First-principles data

Ge dangling bond (backed by two Si and one Ge) with added F near the interface of SiO2 on relaxed Si0.25Ge0.75(001), 1.4 Å into the Si0.25Ge0.75 from interface 1
functional: r²SCAN
remark: one site in one model; the site was built around H, so may be tight; a lower structure may be missing; not checked against measurements
passivation energy ΔE_pass w.r.t. molecular F₂ at EF − E_VBM = Eg/2 in Si₀.₂₅Ge₀.₇₅ (< 0 if exothermic): -3.90 eV
passivation reaction energy (negative if exothermic) from HF, releasing 1/2 H2 (Fermi level at mid-gap of Si0.25Ge0.75): -1.08 eV